Simulation summary

Q: What does HSE06 ΔSCF on r2SCAN geometries give for an In atom (with a share of the trapped electrons; neighbours O at 2.07, 2.20, 2.30 and 2.44 Å; nearest metal In at 2.90 Å; 1.64 Å from the defect) at an O vacancy with one H 2.5 Å away (charge -1; as H on metal; the missing O was bonded to 3 In and 1 Zn; the metals nearest to the vacant site are In at 1.6 Å, In at 1.8 Å, Zn at 2.7 Å, In at 2.7 Å and In at 3.3 Å) in amorphous 5:1:3 indium-gallium-zinc oxide (remark: not checked against measurements; a learned potential made the glass; metals trap two of the electrons, and in HSE06 such forms are almost never as stable as charge +1; without the cell's charged background, about 0.2 eV higher per unit of positive charge)?
A: The ΔE<sub>B</sub>(In 3d) with respect to the pristine-film In average is -0.06 eV.

Q: What does LAK ΔSCF on r2SCAN geometries give for an In atom (with a share of the trapped electrons; neighbours O at 2.06, 2.09, 2.11 and 2.25 Å; nearest metal In at 2.85 Å; 6.52 Å from the defect) at interstitial H (charge -1; as a hydroxyl; nearest metals In at 2.5 Å, In at 2.5 Å, In at 2.6 Å, In at 2.8 Å and In at 3.2 Å) in amorphous In-Ga oxide (In:Ga = 3:1) (remark: not checked against measurements; a learned potential made the glass; metals trap two of the electrons, and in HSE06 such forms are almost never as stable as charge +1; includes a lasting rearrangement of the glass; without the cell's charged background, about 0.2 eV higher per unit of positive charge)?
A: The ΔE<sub>B</sub>(In 3d) with respect to the pristine-film In average is -0.47 eV.

Q: What does r2SCAN ΔSCF give for an In atom (neighbours O at 2.09, 2.09, 2.14, 2.18 and 2.21 Å; nearest metal Ga at 3.25 Å; 2.48 Å from the defect) at interstitial H (charge +1; as a hydroxyl; nearest metals Zn at 2.4 Å, In at 2.5 Å, Zn at 2.6 Å, Ga at 2.8 Å and Zn at 3.5 Å) in amorphous 1:3:2 indium-gallium-zinc oxide (remark: not checked against measurements; a learned potential made the glass; without the cell's charged background, about 0.2 eV higher per unit of positive charge)?
A: The ΔE<sub>B</sub>(In 3d) with respect to the pristine-film In average is 0.38 eV.

Q: What does LAK ΔSCF on r2SCAN geometries give for an In atom (neighbours O at 2.12, 2.14, 2.18, 2.20, 2.28 and 2.32 Å; nearest metal Zn at 3.31 Å) in amorphous 3:1:1 indium-gallium-zinc oxide (quenched sample no. 5, free of defects) (remark: not checked against measurements; a learned potential made the glass)?
A: The ΔE<sub>B</sub>(In 3d) with respect to the pristine-film In average is -0.18 eV.

Task: estimate the LAK ΔSCF on r2SCAN geometries result for an In atom (neighbours O at 2.08, 2.10, 2.11, 2.13 and 2.16 Å; nearest metal Ga at 2.88 Å) in amorphous 2:3:1 indium-gallium-zinc oxide (quenched sample no. 8, free of defects) (remark: not checked against measurements; a learned potential made the glass).
Answer: ΔE<sub>B</sub>(In 3d) with respect to the pristine-film In average -0.29 eV

Task: estimate the LAK ΔSCF on r2SCAN geometries result for an In atom (with a share of the trapped electrons; neighbours O at 2.20, 2.22, 2.26, 2.30 and 2.43 Å; nearest metal Ga at 2.76 Å; 2.92 Å from the defect) at interstitial H (charge -1; as a hydroxyl; nearest metals Ga at 2.4 Å, Zn at 2.4 Å, Ga at 2.5 Å, Ga at 2.5 Å and In at 2.8 Å) in amorphous 1:4:1 indium-gallium-zinc oxide (remark: not checked against measurements; a learned potential made the glass; metals trap two of the electrons, and in HSE06 such forms are almost never as stable as charge +1; without the cell's charged background, about 0.2 eV higher per unit of positive charge).
Answer: ΔE<sub>B</sub>(In 3d) with respect to the pristine-film In average -0.31 eV

Q: What does HSE06 ΔSCF on r2SCAN geometries give for an In atom (neighbours O at 2.09, 2.19, 2.20 and 2.30 Å; H at 1.76 Å; nearest metal Ga at 3.18 Å; 1.76 Å from the defect) at an O vacancy holding one H (charge -1; as H on metal; the missing O was bonded to 1 In, 1 Ga and 2 Zn; nearest metals Ga at 1.7 Å, Zn at 1.9 Å, Zn at 1.9 Å, In at 2.6 Å and Ga at 3.2 Å) in amorphous In-Ga-Zn oxide (In:Ga:Zn = 4:2:3) (remark: not checked against measurements; a learned potential made the glass; metals trap two of the electrons, and in HSE06 such forms are almost never as stable as charge +1; without the cell's charged background, about 0.2 eV higher per unit of positive charge)?
A: The ΔE<sub>B</sub>(In 3d) with respect to the pristine-film In average is 0.10 eV.

Q: What does PBEsol ΔSCF on r2SCAN geometries give for a cadmium–vacancy defect pair (CdIn–VP) in zincblende InP [F-43m, #216] (charge +2, atom: In with 3 P at 2.49 to 2.50 Å, 3.1 Å from the defect) (remark: such values missed their lab check, which had only other elements; one k-point can split like atoms by about 0.3 eV)?
A: The ΔBE(In 3d) vs. defect-free bulk is 0.95 eV.

Q: What does r2SCAN ΔSCF give for an In atom (with a share of the trapped electrons; neighbours O at 2.16, 2.19, 2.22 and 2.28 Å; nearest metal In at 2.95 Å; 2.94 Å from the defect) at interstitial H (charge -1; as a hydroxyl; nearest metals In at 2.4 Å, In at 2.5 Å, In at 2.7 Å, In at 2.9 Å and Ga at 3.2 Å) in amorphous 10:1:1 indium-gallium-zinc oxide (remark: not checked against measurements; a learned potential made the glass; it may ionize in a larger cell; metals trap two of the electrons, and in HSE06 such forms are almost never as stable as charge +1; includes a lasting rearrangement of the glass; without the cell's charged background, about 0.2 eV higher per unit of positive charge)?
A: The ΔE<sub>B</sub>(In 3d) with respect to the pristine-film In average is -0.44 eV.

Q: What does HSE06 ΔSCF on r2SCAN geometries give for an In atom (with a share of the trapped electrons; neighbours O at 2.09, 2.15, 2.21 and 2.22 Å; nearest metal Ga at 2.62 Å; 3.38 Å from the defect) at an O vacancy holding one H (charge -1; as H on metal; the missing O was bonded to 2 In and 1 Ga; nearest metals In at 1.9 Å, In at 2.0 Å, Ga at 2.8 Å, In at 3.4 Å and In at 3.4 Å) in non-crystalline In-Ga oxide of metal composition In:Ga = 2:1 (remark: not checked against measurements; a learned potential made the glass; it may ionize in a larger cell; metals trap two of the electrons, and in HSE06 such forms are almost never as stable as charge +1; includes a lasting rearrangement of the glass; without the cell's charged background, about 0.2 eV higher per unit of positive charge)?
A: The ΔE<sub>B</sub>(In 3d) with respect to the pristine-film In average is -0.75 eV.

Task: estimate the HSE06 ΔSCF on r2SCAN geometries result for a random atom in non-crystalline In-Zn oxide of metal composition In:Zn = 1:5 (defect-free) (remark: not checked against measurements; a learned potential made the glass).
Answer: site-averaged In 3d CLS (12 sites, site BE minus mean In BE in the defect-free film) -0.19 eV, lowest In 3d core-level shift among 12 sites, relative to the mean In 3d binding energy of the defect-free film -0.58 eV, maximum ΔE<sub>B</sub>(In 3d) over 12 sites, referenced to the mean for In in the defect-free film 0.39 eV, intersite spread in the chemical shift of the In 3d photoelectron binding energy (1σ, 12 sites) 0.29 eV, mean In 3d core-level binding-energy shift over the 4 sites bonded to 5 O (relative to the In mean in the defect-free film) -0.23 eV and mean In 3d core-level binding-energy shift over the 6 sites bonded to 6 O (relative to the In mean in the defect-free film) -0.32 eV

Q: What does r2SCAN ΔSCF give for an In atom (with a share of the trapped electrons; neighbours O at 2.12, 2.17 and 2.22 Å; H at 2.22 Å; nearest metal In at 2.92 Å; 1.65 Å from the defect) at an O vacancy holding one H (charge -1; as H on metal; the missing O was bonded to 3 In; nearest metals In at 1.7 Å, In at 1.7 Å, In at 2.2 Å, Zn at 3.1 Å and Zn at 3.3 Å) in InGaZnO<sub>4</sub> in a low-density amorphous state at 4.75 g/cm³ (remark: not checked against measurements; a learned potential made the glass; it may ionize in a larger cell; metals trap two of the electrons, and in HSE06 such forms are almost never as stable as charge +1; without the cell's charged background, about 0.2 eV higher per unit of positive charge)?
A: The ΔE<sub>B</sub>(In 3d) with respect to the pristine-film In average is -0.77 eV.

Task: estimate the HSE06 ΔSCF on r2SCAN geometries result for an In atom (with a share of the trapped electrons; neighbours O at 2.18, 2.18, 2.19 and 2.37 Å; nearest metal Ga at 2.68 Å; 1.85 Å from the defect) at an O vacancy holding one H (charge -1; as H on metal; the missing O was bonded to 1 In, 2 Ga and 1 Zn; nearest metals Ga at 1.8 Å, In at 1.9 Å, Ga at 2.3 Å, Zn at 2.3 Å and Ga at 3.5 Å) in amorphous 3:2:1 indium-gallium-zinc oxide (remark: not checked against measurements; a learned potential made the glass; metals trap two of the electrons, and in HSE06 such forms are almost never as stable as charge +1; without the cell's charged background, about 0.2 eV higher per unit of positive charge).
Answer: ΔE<sub>B</sub>(In 3d) with respect to the pristine-film In average -0.16 eV